HSE06 on r2SCAN geometries run on amorphous form of InGaZnO4, O atom (bonded to 3 In and 1 Ga; to 2 In and 1 Ga without the defect; 3.66 Å from the defect) at interstitial H (charge -1; as a hydroxyl; nearest metals In at 2.4 Å, Zn at 2.5 Å, Ga at 2.6 Å, Zn at 2.9 Å and In at 3.0 Å) (remark: such values missed their lab check; a learned potential made the glass; the structure isn't a minimum in HSE06; it may ionize in a larger cell; metals trap two of the electrons, and in HSE06 such forms are almost never as stable as charge +1) finished: ¹⁷O QCC (C_Q) = 2.28 MHz
DFT (r2SCAN) run on amorphous oxide of In and Ga in the atomic ratio 3:1, O atom (bonded to 2 In and 2 Ga; 3.43 Å from the defect) at interstitial H (charge -1; as a hydroxyl; nearest metals In at 2.6 Å, In at 2.7 Å, In at 2.8 Å, In at 2.9 Å and In at 3.1 Å) (remark: such values missed their lab check; a learned potential made the glass; it may ionize in a larger cell; metals trap two of the electrons, and in HSE06 such forms are almost never as stable as charge +1) finished: ¹⁷O QCC (C_Q) = 2.96 MHz, EFG asymmetry parameter η = 0.77
HSE06 on r2SCAN geometries run on a-In–Ga–Zn–O with cation ratio In:Ga:Zn = 2:3:1, O atom (bonded to 3 In and 1 Zn; 3.65 Å from the defect) at an O vacancy holding two H (charge +2; as one H on metal and a hydroxyl; the missing O was bonded to 2 In, 1 Ga and 1 Zn; nearest metals Ga at 1.8 Å, In at 2.2 Å, Zn at 2.5 Å, In at 2.5 Å and In at 3.6 Å) (remark: such values missed their lab check; a learned potential made the glass) finished: ¹⁷O QCC (C_Q) = -2.38 MHz